First-principles data

- TaCo3 (P63/mmc), (0001) surface, 8.2 Å film: PBEsol mean distance to the nearest neighbour 2.474 Å, distance between the film's outermost nuclei 6.154 Å, shortest distance between two atoms 2.449 Å